{"formula": "reaction AlBrI(a) → AlBr(a) + I(a) on Al-terminated γ-TiAl(110)", "xc": "optB88-vdW//rev-vdW-DF2", "remark": "this method puts whole depositions too far uphill", "reaction energy with each species adsorbed separately [eV]": 0.17}
{"formula": "amorphous Si₃N₄ with surface densities of 4.3 NH₂ and 4.3 NH per nm²", "case": "reaction N-H* + MoCl5 → N-MoCl4* + HCl at a full inhibitor layer of acetic acid (bound by AcOH + NH2* → C2H3O2* + NH3; 4.3 per nm²), in-plane cell area 1.16 nm²", "xc": "HSE06-D3(BJ)//r2SCAN+rVV10", "remark": "not checked against measurements; its edge-sharing tetrahedra may be unusually reactive; one patch of a glass that a learned potential made; the by-product is still bonded; the slab has a lower form", "reaction energy from separated reactants to an intermediate with the byproduct still bound [eV]": -1.03}
{"formula": "clean (110) surface of molybdenum", "case": "reaction HfCpCl3 → Hf(C5H5)Cl2* + Cl* (HfCpCl3 = trichloro(cyclopentadienyl)hafnium), in-plane cell area 1.12 nm²", "xc": "RPBE//r2SCAN+rVV10", "remark": "not checked against measurements", "ΔE_rxn (separated reactants → adsorbed products) [eV]": -1.08}
{"formula": "bare W(110)", "case": "reaction HfCp(NMe2)3 → C11H22HfN3* + H* (by C-H scission; HfCp(NMe2)3 = (cyclopentadienyl)tris(dimethylamido)hafnium) at a full inhibitor layer of acetylacetone (enol) (bound by Hacac → C5H7O2* + ½ H2; 2.7 per nm²), 1.48 nm² cell", "xc": "optB88-vdW//r2SCAN+rVV10", "remark": "not checked against measurements; a product has no bond to the surface, and might desorb", "ΔE_rxn (separated reactants → adsorbed products) [eV]": 0.30}
{"formula": "the reaction Rh(EtCp)(CO)2* + H* → Rh(CO)2* + EtCpH* on Rh(111)", "case": "EtCpH: 1-ethylcyclopentadiene", "xc": "rev-vdW-DF2", "remark": "this method puts whole depositions too far uphill", "reaction energy with each species adsorbed separately [eV]": -0.13}
{"formula": "a-Y₂Si₂O₇", "case": "reaction Si-O + H2O → Si-OH + H-O of one molecule with one Si-O bond, for cleavage of one typical Si–O bond of length 1.64 Å, Si center bound to 4 O, departing O bound to 1 Si and 2 Y, angles at O of 97° and 124° to the bond", "xc": "rev-vdW-DF2 on r2SCAN+rVV10 geometries", "remark": "the same calculation in r2SCAN+rVV10 missed its lab check on reaction energies; a learned potential made the glass; other bonds change too; the search is unsure in glasses with a metal", "ΔE_rxn (vs. free molecule + empty glass, negative = favourable) [eV]": 0.47}
{"formula": "dissociation of adsorbed CCHCHCHCCHC into adsorbed CCHCCHCHCC and H on Ru(101̄1)", "xc": "rev-vdW-DF2", "remark": "not checked against measurements", "reaction energy with each species adsorbed separately [eV]": 0.11}
{"formula": "stepped H-terminated 4H-SiC(0001̄) surface with bilayer-high steps", "case": "reaction H(g) + H* → H2(g) (abstraction by a radical) at a surface Si atom at a step's edge, in-plane supercell area 2.62 nm²", "xc": "r2SCAN+rVV10", "remark": "not checked against measurements", "reaction energy from separated reactants to separated products [eV]": -0.77}
{"formula": "α-Al₂O₃(0001) slab with a fluorinated surface holding 15.3 F per nm²", "case": "ligand transfer F* + BCl3 → Cl* + BFCl2, which hands Cl to a top Al atom (originally bonded to 3 O and 3 F; already with 2 Cl in place of as many F), 1.37 nm² slab cell", "xc": "r2SCAN+rVV10", "remark": "not checked against measurements; a surface atom is also pulled from its site; the product has a lower form", "reaction energy from the separated reactants to the separated products [eV]": 1.32, "reaction energy of the product desorption step [eV]": 0.12}
{"formula": "reaction Al(CH3)(Cp)* → Al(Cp)* + CH3* on Al-terminated RuAl(100)", "xc": "RPBE//rev-vdW-DF2", "remark": "this method puts whole depositions too far uphill", "reaction energy with each species adsorbed separately [eV]": -0.12}
{"formula": "the reaction TiCpCl3* + Al(CH3)2* → TiCpCl2* + Al(CH3)2Cl* on Al-terminated Al3Ti(110)", "xc": "r2SCAN+rVV10//rev-vdW-DF2", "remark": "this method puts whole depositions too far uphill; may include the slab's own magnetism; an adsorbate has partly split", "reaction energy with each species adsorbed separately [eV]": -0.77}
{"formula": "the reaction Ti(N(CH3)2)2Cp(NH)* + H* → Ti(N(CH3)2)Cp(NH)* + HN(CH3)2* on N/Ti-terminated TiN(100)", "xc": "rev-vdW-DF2", "remark": "this method puts whole depositions too far uphill", "reaction energy with each species adsorbed separately [eV]": -1.32}
{"formula": "CH₃N* → CH₃* + N* on Si-terminated TiSi(210) (b < c < a)", "xc": "RPBE//rev-vdW-DF2", "remark": "not checked against measurements", "reaction energy with each species adsorbed separately [eV]": 0.31}
{"formula": "Nb(CH₃)₂Cl₂(ads) → Nb(CH₃)Cl₂(ads) + CH₃(ads) on NbSi₂(101̄2) with Si termination", "xc": "optB88-vdW//rev-vdW-DF2", "remark": "this method puts whole depositions too far uphill; the surface itself rearranges", "reaction energy with each species adsorbed separately [eV]": -1.02}
{"formula": "Ta(NH₃)I₄* isomerization to Ta(NH₂)(HI)I₃* on ε-TaN(101̄1) (N termination)", "xc": "r2SCAN+rVV10//rev-vdW-DF2", "remark": "this method puts whole depositions too far uphill", "reaction energy with each species adsorbed separately [eV]": 1.27}
{"formula": "amorphous SiO₂ with 4.1×10¹⁴ OH/cm²", "case": "reaction O-H* + Hf(NMe2)4 → O-Hf(NMe2)3* + HNMe2 (Hf(NMe2)4 = tetrakis(dimethylamido)hafnium) at a full inhibitor layer of pivalic acid (bound by tBuCOOH + OH* → C5H9O2* + H2O; 2.8 per nm²), less one molecule per cell,, in-plane cell area 1.45 nm²", "xc": "ωB97M-V//r2SCAN+rVV10", "remark": "not checked against measurements; one patch of a glass that a learned potential made; the slab has a lower form", "ΔE_rxn (separated reactants → adsorbed products) [eV]": -2.35, "reaction energy from the separated reactants to the separated products [eV]": -1.50}
{"formula": "the reaction CuCl* → Cu* + Cl* on Al-terminated θ-CuAl2(001)", "xc": "rev-vdW-DF2", "remark": "this method puts whole depositions too far uphill; the surface itself rearranges", "reaction energy with each species adsorbed separately [eV]": 0.01}
{"formula": "reaction Ti(N(CH3)2)Cl2* → Ti(N(CH3)2)Cl* + Cl* on Si-terminated C54-TiSi2(111)", "xc": "RPBE//rev-vdW-DF2", "remark": "this method puts whole depositions too far uphill", "reaction energy with each species adsorbed separately [eV]": 0.25}
{"formula": "adsorbed MoF₆ + adsorbed H → adsorbed MoF₅ + adsorbed HF on Si-terminated Mo₅Si₃(110)", "xc": "RPBE//rev-vdW-DF2", "remark": "this method puts whole depositions too far uphill", "reaction energy with each species adsorbed separately [eV]": 0.45}
{"formula": "N–O bond cleavage in adsorbed NO, leaving N* and O*, on Al₃Ta(110) with Al termination", "xc": "r2SCAN+rVV10//rev-vdW-DF2", "remark": "not checked against measurements", "reaction energy with each species adsorbed separately [eV]": -3.41}
{"formula": "surface dissociation step SiF₂I* + * → SiF₂* + I* on Co/Si-terminated CoSi(100)", "xc": "r2SCAN+rVV10//rev-vdW-DF2", "remark": "not checked against measurements; the slab's lower magnetic state isn't used", "reaction energy with each species adsorbed separately [eV]": 0.17}
{"formula": "hydroxylated m-ZrO₂(1̄11) with 4.5 bridging OH/nm²", "case": "reaction O-H* + Ru(tmm)(CO)3 → O-Ru(CO)3(tmm·H)* (Ru(tmm)(CO)3 = tricarbonyl(trimethylenemethane)ruthenium) at a full inhibitor layer of aniline (bound by aniline + OH* → C6H6N* + H2O; 2.3 per nm²), in-plane cell area 1.33 nm²", "xc": "optB88-vdW//r2SCAN+rVV10", "remark": "not checked against measurements", "ΔE_rxn (separated reactants → adsorbed products) [eV]": -0.02}
{"formula": "reaction H2* → 2 H* on Al/Ni-terminated NiAl(110) precovered with 12.8 Al per nm²", "case": "slab cell with a surface area of 0.94 nm²", "xc": "optB88-vdW//rev-vdW-DF2", "remark": "not checked against measurements", "reaction energy with each species adsorbed separately [eV]": -0.15}
{"formula": "reaction HfI* + H* → Hf* + HI* on Si-terminated HfSi(210) (axes b < c < a)", "xc": "rev-vdW-DF2", "remark": "this method puts whole depositions too far uphill", "reaction energy with each species adsorbed separately [eV]": 2.28}
{"formula": "clean Si(001)-2×1, strained by +1.5% in its plane", "case": "reaction Ge2H6(g) → GeH3* + GeH3* (dissociative adsorption; the two halves go to facing atoms of two dimer rows) at whichever two nearby dimer atoms give the lowest path (bare Si and bare Si), 2.44 nm² cell", "xc": "HSE06-D3(BJ)//r2SCAN+rVV10", "remark": "not checked against measurements; the path was followed in a higher electronic state", "reaction energy with the separated reactants as the zero of energy, to the product [eV]": -2.48}
{"formula": "reaction Cu(hfac)* + H* → Cu* + Hhfac* on Cu(111)", "case": "Hhfac: hexafluoroacetylacetone (enol), hfac: hexafluoroacetylacetonate", "xc": "r2SCAN+rVV10//rev-vdW-DF2", "remark": "this method puts whole depositions too far uphill", "reaction energy with each species adsorbed separately [eV]": 1.10}
{"formula": "biaxially strained H-covered Si(001)-(2×1), ε = +3.0%", "case": "reaction Ge (second layer) + Si (top layer) → Ge (top layer) + Si (second layer) (direct exchange between the top two layers; the two bonded atoms swap places directly, with no adatom or vacancy to help), in-plane supercell area 2.51 nm²", "xc": "RPBE//r2SCAN+rVV10", "remark": "not checked against measurements", "reaction energy, E(products) − E(reactants) [eV]": 0.11}
{"formula": "(111) surface of aluminum carrying 0.9 Cl per nm² on the terrace", "case": "etch step *AlCl + *Cl → AlCl2(g) (the Al is an adatom, and takes Cl from the terrace), 1.10 nm² slab cell", "xc": "r2SCAN+rVV10", "remark": "not checked against measurements", "reaction energy to the adsorbed products, before desorption [eV]": -0.35}
{"formula": "reaction cyclo[CH(Si)CHCHCHCH]* → (Cp)* + Si* on Si-terminated hexagonal MoSi2(10-11)", "xc": "r2SCAN+rVV10//rev-vdW-DF2", "remark": "not checked against measurements", "reaction energy with each species adsorbed separately [eV]": 0.67}
{"formula": "Ir(111) with 1.0 F per nm² on its terrace", "case": "etch step *IrF5 + *F → IrF6(g) (the Ir is an adatom, and takes F from the terrace), 1.02 nm² cell", "xc": "r2SCAN+rVV10", "remark": "not checked against measurements; the open-shell product is less sure", "energy of reaction with the products at infinite separation [eV]": 3.41, "product desorption energy, starting from its lowest-energy adsorption mode found [eV]": 2.72}
{"formula": "otherwise H-covered Ge(001)-(2×1) with an in-plane strain of −1.5%", "case": "reaction Cl* + H* → HCl(g) (recombinative desorption) with one atom from each of two neighbouring top atoms that aren't dimerised (GeH-Cl and GeH-H), in-plane supercell area 2.48 nm²", "xc": "HSE06-D3(BJ)//r2SCAN+rVV10", "remark": "not checked against measurements", "E_rxn to fully separated products [eV]": 0.56, "reaction energy to the adsorbed products, before desorption [eV]": 0.36, "E_des (product) [eV]": 0.19}
{"formula": "elementary step IrCl(CO)₃* + H* → Ir(CO)₃* + HCl* on Al/Ir-terminated IrAl(110)", "xc": "RPBE//rev-vdW-DF2", "remark": "this method puts whole depositions too far uphill", "reaction energy with each species adsorbed separately [eV]": 0.31}